## BaSrOTe [P4/mmm]
MS2 results
remark: doubtful: it includes the strain energy of another functional's geometry
formation energy: -1.75 eV/atom

## Cr2AlC MAX phase [P63/mmc]
LDA results
remark: doubtful: it includes the strain energy of another functional's geometry
formation energy: -0.23 eV/atom